O-site N dopant in amorphous InGaZnO (In/Ga/Zn = 1/3/2), charge +1, as N bonded to an O, with O bonded to Ga at 1.87 Å, Zn at 2.16 Å, and N bonded to Ga at 1.91 Å, Ga at 1.92 Å, In at 2.33 Å | r²SCAN (remark: a learned potential made the glass) | O-N bond length 1.504 Å | highest harmonic wavenumber of the defect's atoms, with the host held 846 cm-1 | Bader charge of that O -0.86 e | Bader charge of that N -0.96 e